Calculated properties

[LAK on r2SCAN geometries] amorphous InGaO_x (In/Ga = 1/2), Ga atom (neighbours O at 1.84, 1.90 and 1.94 Å; H at 1.53 Å; nearest metal Ga at 3.02 Å; 1.53 Å from the defect) at an O vacancy holding one H (charge -1; as H on metal; the missing O was bonded to 3 Ga; nearest metals Ga at 1.6 Å, In at 2.2 Å, Ga at 2.3 Å, Ga at 2.9 Å and Ga at 3.4 Å) (remark: such values missed their lab check; a learned potential made the glass; metals trap two of the electrons, and in HSE06 such forms are almost never as stable as charge +1): C_Q(⁷¹Ga) = 26.1 MHz, ηQ = 0.64